DFT results

According to ωB97X-D3(BJ), the product complex of the gas-phase ligand exchange AlHF2 + AlH3 → AlH2F + AlH2F (calculated as a singlet) has an Al–F separation for the bond created by the reaction of 1.83 Å and a Mayer bond order (MBO) of the Al–F bond created during the reaction of 0.57.
At the ωB97X-D3(BJ) level, the association complex formed by ReF₆ and Al(CH₃)₂Cl in the gas phase before they exchange ligands to yield ReClF₅ and Al(CH₃)₂F (multiplicity = 2) shows an Al–F separation for the bond created by the reaction of 2.11 Å and a Mayer bond order (MBO) of the Al–F bond created during the reaction of 0.21.
At the ωB97X-D3(BJ) level, the gas-phase ligand-exchange TS for WOF₄ + Al(C₂H₅)₃ → WO(C₂H₅)F₃ + Al(C₂H₅)₂F (singlet pathway, elementary step 2 of 2) shows an Al–F separation for the bond created by the reaction of 1.73 Å and a Mayer bond order (MBO) of the Al–F bond created during the reaction of 0.75.